Simulation summary

We ran DFT-r2SCAN on manganese impurity at the CSL Σ9 (114)[1-10] symmetric tilt boundary in fcc iridium (substitutional at an Ir site 1.7 Å from the GB plane, one solute per 1.25 nm²) (remark: this method missed its lab check) and found that its E_seg relative to a substitutional site in bulk Ir (negative if bound) is -0.11 eV.
When HfCl4 adsorbed on a full inhibitor layer of butanoic acid (bound by nPrCOOH + NH2* → C4H7O2* + NH3; 4.3 per nm²), less one molecule per cell, on amorphous Si3N4 with 4.3 NH2 and 4.3 NH per nm² (1.16 nm² cell, gas at 10 Pa) is calculated with transition-state theory on ωB97M-V//r²SCAN+rVV10 (remark: not checked against measurements; one patch of a glass that a learned potential made; the slab has a lower form; with estimated vibrations), the log10(θ) at adsorption-desorption equilibrium for the intact molecule, 250 °C, reactions ignored is 0.0.